compound  system  theory  lowest Hirshfeld spin population on one isopropoxo ligand  highest Hirshfeld spin population on one isopropoxo ligand
gaseous Sc(OH)(OiPr)2⁺  doublet, cation of: hydroxodiisopropoxoscandium  ωB97X-D3(BJ)  0.02  0.97